1. PtBi2 (I4/mmm): MACE-MPA-0 (machine-learned potential) formation enthalpy -0.14 eV/atom
2. hexagonal GdCl<sub>3</sub>, (0001) slab, 8.1 Å thick: DFT (LDA) (remark: doubtful: it includes the strain energy of another functional's geometry) surface formation energy 0.55 J/m²
3. SrHfSb<sub>2</sub> (R-3m, no. 166), neutral hafnium vacancy, vs. pure elements, 28 atoms/cell: DFT-PBEsol energy of formation 3.25 eV
4. K<sub>2</sub>Na<sub>2</sub>H<sub>4</sub>SeS<sub>3</sub> (Cm, no. 8): PET-OMat-S+D3(BJ) (machine-learned potential) formation enthalpy -0.78 eV/atom